First-principles data

We ran DD-PBE0 on HSE06 geometries on a vacancy of N next to interstitial H in beta-Si3N4 (P63/m) (charge -3, spin 1/2, on the N site with 3 Si at a mean 1.74 Å, about Cs symmetry, nucleus: Si with 1 H at 1.57 Å, 3 N at 1.96 to 2.06 Å and 2 Si at 2.38 Å, with the most spin) (remark: the isotropic part lacks core polarization) and found that its Fermi-contact hyperfine coupling a for silicon-29 is -813 MHz and its A_dip(²⁹Si) (A∥ = A_iso + 2A_dip) is -8.30 MHz.